| compound | space group | functional | result | measured |
|---|---|---|---|---|
| Zr5CN4 | C2/m | PET-OMAD-S (machine-learned potential) | shear modulus (VRH average) 138.8 GPa; VRH Young's modulus 347.5 GPa; Hill-averaged Poisson ratio 0.252; longitudinal wave velocity of the polycrystalline aggregate 7.587 km/s; vt (polycrystal) 4.370 km/s; elastic Debye temperature θD 631.5 K | - |
| HfSnS4 | Pc, monoclinic | MACE-MPA-0 (machine-learned potential) | shear modulus (VRH average) 31.02 GPa; VRH Young's modulus 82.03 GPa; Hill-averaged Poisson ratio 0.322; longitudinal wave velocity of the polycrystalline aggregate 4.544 km/s; vt (polycrystal) 2.326 km/s; elastic Debye temperature θD 283.3 K | - |
| YVSi2 | Pmc21 | SevenNet-l3i5 (machine-learned potential) | shear modulus (VRH average) 42.12 GPa; VRH Young's modulus 110.8 GPa | - |
| Cd4SeS3 | P-43m, cubic | PET-MAD-S 1.6 (machine-learned potential) | shear modulus (VRH average) 14.60 GPa; VRH Young's modulus 40.38 GPa; ΔH_mix relative to CdSe (F-43m) and CdS (F-43m) 3.357 meV per atom; Hill-averaged Poisson ratio 0.383; longitudinal wave velocity of the polycrystalline aggregate 3.944 km/s; vt (polycrystal) 1.717 km/s | - |
| BaSrZrTiO6 | Pmm2, orthorhombic | MACE-MPA-0+D3(BJ) (machine-learned potential) | shear modulus (VRH average) 78.48 GPa; VRH Young's modulus 197.5 GPa; highest phonon frequency at q = 0 for the cell used in the calculation 765.6 1/cm; Hill-averaged Poisson ratio 0.258; longitudinal wave velocity of the polycrystalline aggregate 6.594 km/s; vt (polycrystal) 3.766 km/s | - |
| Sr2PbMgNb2O9 | P-3m1, trigonal | PBE | shear modulus (VRH average) 74.84 GPa; VRH Young's modulus 189.6 GPa; C11 239.2 GPa; C12 85.92 GPa; C13 80.88 GPa; C33 243.9 GPa | - |
| Cd2V2O7 | C2/m, monoclinic | PBE | shear modulus (VRH average) 26.32 GPa; VRH Young's modulus 71.34 GPa; Hill-averaged Poisson ratio 0.355; longitudinal wave velocity of the polycrystalline aggregate 5.090 km/s; vt (polycrystal) 2.412 km/s; elastic Debye temperature θD 330.3 K | - |
| Mo3Co3Sn2Si2 | Pm | PET-OMat-S (machine-learned potential) | shear modulus (VRH average) 56.42 GPa; VRH Young's modulus 150.7 GPa; highest phonon frequency at q = 0 for the cell used in the calculation 481.7 1/cm; Hill-averaged Poisson ratio 0.336; longitudinal wave velocity of the polycrystalline aggregate 5.303 km/s; vt (polycrystal) 2.636 km/s | - |
| Pt | Fm-3m, cubic | r²SCAN | shear modulus (VRH average) 52.51 GPa; VRH Young's modulus 148.1 GPa; C11 335.6 GPa; C12 244.4 GPa; C44 57.66 GPa; Hill-averaged Poisson ratio 0.410 | shear modulus 61 GPa (polycrystal, 291 K, pure, cast), Young's modulus 167 GPa (293 K), C11 346.7 GPa (cubic, single crystal), C12 251 GPa (cubic, single crystal, 298 K), C44 76.5 GPa (fcc), Poisson's ratio 0.39 (298 K, annealed) |
| BeAlCo2 | Fm-3m, cubic | PBEsol | shear modulus (VRH average) 120.7 GPa; VRH Young's modulus 301.8 GPa; highest phonon frequency at q = 0 for the cell used in the calculation 442.1 1/cm; polarization-averaged intraband plasma energy 5.584 eV; orientationally averaged ρλ figure of merit 9.125 10⁻¹⁶ Ω m²; ΔH_mix relative to BeCo (Pm-3m) and AlCo (Pm-3m) 41.05 meV per atom | - |
| TiSiO4 | Cmmm, orthorhombic | MACE-MPA-0+D3(BJ) (machine-learned potential) | shear modulus (VRH average) 158.1 GPa; VRH Young's modulus 395.1 GPa | - |
| ZnSiO3 | R3c, rhombohedral | SevenNet-l3i5 (machine-learned potential) | shear modulus (VRH average) 123.8 GPa; VRH Young's modulus 314.7 GPa; C11 466.3 GPa; C12 194.4 GPa; C13 115.7 GPa; C33 333.4 GPa | - |
| AgCuAl2 | R3m, rhombohedral | EAM (force field) | shear modulus (VRH average) 35.30 GPa; VRH Young's modulus 95.65 GPa; C11 166.3 GPa; C12 88.57 GPa; C13 78.45 GPa; C33 165.6 GPa | - |
| CaSn3Se4 | Pm-3m, cubic | MACE-MPA-0+D3(BJ) (machine-learned potential) | shear modulus (VRH average) 20.45 GPa; VRH Young's modulus 54.46 GPa; C11 120.1 GPa; C12 20.91 GPa; C44 10.19 GPa | - |
| Hf3S4Se2 | C2/m, monoclinic | PET-MAD-S 1.6+D3(BJ) (machine-learned potential) | shear modulus (VRH average) 19.88 GPa; VRH Young's modulus 48.90 GPa | - |
| Cs2SnBrCl5 | I4mm | PBEsol | shear modulus (VRH average) 6.17 GPa; VRH Young's modulus 15.62 GPa; highest phonon frequency at q = 0 for the cell used in the calculation 290.5 1/cm; ΔH_mix relative to Cs2SnCl6 (Fm-3m) and Cs2SnBr6 (Fm-3m) 2.289 meV per atom; Hill-averaged Poisson ratio 0.265; longitudinal wave velocity of the polycrystalline aggregate 2.269 km/s | - |
| Ba3ZrSn2O9 | P-3m1 | MACE-MPA-0 (machine-learned potential) | shear modulus (VRH average) 82.51 GPa; VRH Young's modulus 205.9 GPa; highest phonon frequency at q = 0 for the cell used in the calculation 710.6 1/cm; ΔH_mix relative to BaSnO3 (Pm-3m) and BaZrO3 (Pm-3m) -14.39 meV per atom; Hill-averaged Poisson ratio 0.248; longitudinal wave velocity of the polycrystalline aggregate 6.118 km/s | - |
| In2AlN3 | Cm | PBE | shear modulus (VRH average) 68.96 GPa; VRH Young's modulus 178.1 GPa; Hill-averaged Poisson ratio 0.291; empirical Vickers hardness estimate 10.41 GPa; longitudinal wave velocity of the polycrystalline aggregate 6.305 km/s; vt (polycrystal) 3.422 km/s | - |
| LuGe2NbO8 | I-4m2, tetragonal | PBE | shear modulus (VRH average) 79.31 GPa; VRH Young's modulus 207.6 GPa; C11 316.0 GPa; C12 64.20 GPa; C13 122.0 GPa; C33 414.9 GPa | - |
| Cd2SeS | P-4m2, tetragonal | r²SCAN+D3(BJ) | shear modulus (VRH average) 15.64 GPa; VRH Young's modulus 43.09 GPa; Hill-averaged Poisson ratio 0.378; longitudinal wave velocity of the polycrystalline aggregate 3.894 km/s; vt (polycrystal) 1.727 km/s; elastic Debye temperature θD 194.4 K | - |
| SnGeSi18 | Cm, monoclinic | MACE-MPA-0 (machine-learned potential) | shear modulus (VRH average) 44.61 GPa; VRH Young's modulus 113.5 GPa; highest phonon frequency at q = 0 for the cell used in the calculation 421.4 1/cm; ΔH_mix relative to GeSi9 (Cm) and SnSi9 (Cm) -0.777 meV per atom; Hill-averaged Poisson ratio 0.272; empirical Vickers hardness estimate 6.737 GPa | - |
| SrCaZnWO6 | Pc, monoclinic | PET-OMAD-S (machine-learned potential) | shear modulus (VRH average) 57.93 GPa; VRH Young's modulus 153.3 GPa; highest phonon frequency at q = 0 for the cell used in the calculation 809.4 1/cm; ΔH_mix relative to Sr2ZnWO6 (P21/c) and Ca2ZnWO6 (P21/c) 9.341 meV per atom | - |
| Zn3F2Br4 | I4/mmm, tetragonal | PBEsol | shear modulus (VRH average) 15.21 GPa; VRH Young's modulus 40.34 GPa; C11 57.73 GPa; C12 26.41 GPa; C13 17.96 GPa; C33 118.4 GPa | - |
| RuMnO4 | Cmmm, orthorhombic | MACE-MPA-0 (machine-learned potential) | shear modulus (VRH average) 36.06 GPa; VRH Young's modulus 97.00 GPa; Hill-averaged Poisson ratio 0.345; longitudinal wave velocity of the polycrystalline aggregate 5.237 km/s; vt (polycrystal) 2.547 km/s; elastic Debye temperature θD 383.7 K | - |